First-principles data

a 6-atom Ru cluster on a free monolayer of MoS2, with one top S in 16 missing, unreacted with the surface
functional: rev-vdW-DF2
remark: the same calculation in r2SCAN+rVV10 missed its lab check; the flat form isn't level
energy of the heaped or upright form less the flat-lying form: -1.29 eV

MgO(100)-supported Ti_5 cluster (bare support), no reaction with the surface
functional: rev-vdW-DF2
remark: the same calculation in r2SCAN+rVV10 missed its lab check
energy of the heaped or upright form less the flat-lying form: -1.26 eV

a 4-atom Al cluster on bare TiN(111), ending in Ti, unreacted with the surface
functional: GGA-PBEsol
remark: the same calculation in r2SCAN+rVV10 missed its lab check; a larger cell may hold a lower, longer shape; the program warned about an electronic state; the slab's magnetism may be an artefact
energy of the heaped or upright form less the flat-lying form: 1.55 eV

Sb_5 on low-temperature (α) cristobalite SiO₂(101), 4.9 F·nm⁻², no reaction with the surface
functional: rev-vdW-DF2
remark: the same calculation in r2SCAN+rVV10 missed its lab check; the flat form isn't level
energy of the heaped or upright form less the flat-lying form: -0.96 eV

Pt_4 supported on hydroxylated α-Al₂O₃ (0001) with 15.3 bridging OH/nm², no reaction with the surface
functional: HSE06+D3(BJ)//r2SCAN+rVV10
remark: the same calculation in r2SCAN+rVV10 missed its lab check; the flat form isn't level
energy of the heaped or upright form less the flat-lying form: -1.86 eV

Ru_2 supported on single-layer h-BN, no reaction with the surface
functional: HSE06+D3(BJ)//r2SCAN+rVV10
remark: the same calculation in r2SCAN+rVV10 missed its lab check
energy of the heaped or upright form less the flat-lying form: 0.04 eV

Sn5 cluster on W(110), no reaction with the surface
functional: RPBE
remark: the same calculation in r2SCAN+rVV10 missed its lab check
energy of the heaped or upright form less the flat-lying form: 1.20 eV

Zn_4 cluster on the clean m-HfO₂(1̄11) surface, no reaction with the surface
functional: rev-vdW-DF2
remark: the same calculation in r2SCAN+rVV10 missed its lab check
energy of the heaped or upright form less the flat-lying form: 0.00 eV

supported Ta_5 cluster on a graphene sheet, no reaction with the surface
functional: rev-vdW-DF2
remark: the same calculation in r2SCAN+rVV10 missed its lab check
energy of the heaped or upright form less the flat-lying form: -2.26 eV

Au_6 cluster on the clean W-terminated WC(0001) surface, no reaction with the surface
functional: RPBE
remark: the same calculation in r2SCAN+rVV10 missed its lab check; a larger cell may hold a lower, longer shape
energy of the heaped or upright form less the flat-lying form: 0.35 eV

cluster of 6 Ti atoms on adsorbate-free Si(100) in the p(2×2) buckled-dimer reconstruction, no reaction with the surface
functional: r2SCAN+rVV10
remark: this method missed its lab check; an atom lies within the surface; a larger cell may hold a lower, longer shape; rests on an intact structure that is metastable against reacting with the surface; the program warned about an electronic state; the flat form isn't level
energy of the heaped or upright form less the flat-lying form: 1.27 eV

a 6-atom Nb cluster on monolayer WSe2, unreacted with the surface
functional: rev-vdW-DF2
remark: the same calculation in r2SCAN+rVV10 missed its lab check
energy of the heaped or upright form less the flat-lying form: -2.07 eV